Calculated properties

According to r2SCAN, MoTe2O7 (P21/c) (at 600 K) has a third- to second-order force ratio F<sub>3</sub>/F<sub>2</sub> in percent at classical thermal displacements of 20, a Γ<sub>4ph</sub> as a percentage of Γ<sub>total</sub> for heat-carrying phonons of 20 and a 100 × κ<sub>C</sub>/(κ<sub>P</sub> + κ<sub>C</sub>) of 50.

At the r2SCAN level, Li2Si2O5 (Pbcn) (at 300 K) shows a third- to second-order force ratio F<sub>3</sub>/F<sub>2</sub> in percent at classical thermal displacements of 14, a Γ<sub>4ph</sub> as a percentage of Γ<sub>total</sub> for heat-carrying phonons of 13 and a 100 × κ<sub>C</sub>/(κ<sub>P</sub> + κ<sub>C</sub>) of 8.

At the r2SCAN level, rhombohedral KLuS<sub>2</sub> (R-3m) (temp. 600 K) shows a third- to second-order force ratio F<sub>3</sub>/F<sub>2</sub> in percent at classical thermal displacements of 28, a Γ<sub>4ph</sub> as a percentage of Γ<sub>total</sub> for heat-carrying phonons of 13 and a 100 × κ<sub>C</sub>/(κ<sub>P</sub> + κ<sub>C</sub>) of 5.

At the r²SCAN+U level, rhombohedral Ba<sub>2</sub>CoLa<sub>2</sub>O<sub>12</sub>Te<sub>2</sub> (R-3) (temp. 300 K) shows a third- to second-order force ratio F<sub>3</sub>/F<sub>2</sub> in percent at classical thermal displacements of 15, a Γ<sub>4ph</sub> as a percentage of Γ<sub>total</sub> for heat-carrying phonons of 10 and a 100 × κ<sub>C</sub>/(κ<sub>P</sub> + κ<sub>C</sub>) of 12.